DFT results

Compound & Space group & System & Functional & Magnetic moment [μB per atom] \\
\hline
monoclinic Hf₂VSnS₈ & P2/m & sheet, 2-layer stack & HSE06+D3(BJ) & 0.08 \\